Simulation summary

individual Al adatom on Ta(110) at +1.5% (tensile) in-plane biaxial strain by r2SCAN+rVV10 => distance to the closest Ta atom at the transition state for the easiest surface hop 2.62 angstrom, zTS − z_top(clean) for the lowest-barrier hop 2.03 angstrom, q_Bader at the saddle point of the easiest hop 0.08 e, absolute value of the Hirshfeld-projected spin moment on the adatom, easiest-hop TS 0.00 μB